DFT results

formula; symmetry; method; DOS near EF (about ±0.2 eV) [states/eV per atom]; DOS spin polarization near EF [%]
WCrN2; P3m1; PBEsol; 0.473; 40.99